First-principles data

| formula | symmetry | case | theory | result |
|---|---|---|---|---|
| TaV3CN | Imm2, No. 44 | on the lattice of TaMo3CN | HSEsol+SOC | mean density of states in a window of roughly ±0.2 eV centred on EF 0.670 states/eV per atom |
| LuO2 | P-1, No. 2 | on the lattice of YO2 | optB88-vdW | mean density of states in a window of roughly ±0.2 eV centred on EF 0.517 states/eV per atom |
| WNbSiN | Pmm2, No. 25 | - | TM | mean density of states in a window of roughly ±0.2 eV centred on EF 0.378 states/eV per atom; Fermi velocity averaged over the Fermi surface 4.791 10⁵ m/s; orientationally averaged unscreened plasma frequency 4.512 eV; direction-averaged resistivity scaling figure of merit (ρ0λ) 14.82 10⁻¹⁶ Ω m² |
| SrZnSi | I41md, No. 109 | - | LDA | mean density of states in a window of roughly ±0.2 eV centred on EF 0.542 states/eV per atom |
| Sc2Sn | I4/mmm | - | HSE06 | mean density of states in a window of roughly ±0.2 eV centred on EF 1.159 states/eV per atom; Fermi velocity averaged over the Fermi surface 2.976 10⁵ m/s |
| RuNi2Ag | R-3m, No. 166 | on the lattice of CoNi2Ag | HSE06 | mean density of states in a window of roughly ±0.2 eV centred on EF 0.593 states/eV per atom; Fermi velocity averaged over the Fermi surface 5.400 10⁵ m/s |
| YHfZr2 | P4/mmm, No. 123 | - | LDA | mean density of states in a window of roughly ±0.2 eV centred on EF 1.521 states/eV per atom; Fermi velocity averaged over the Fermi surface 3.644 10⁵ m/s |
| PbPtO4 | P2/m, No. 10 | - | LDA | mean density of states in a window of roughly ±0.2 eV centred on EF 0.050 states/eV per atom |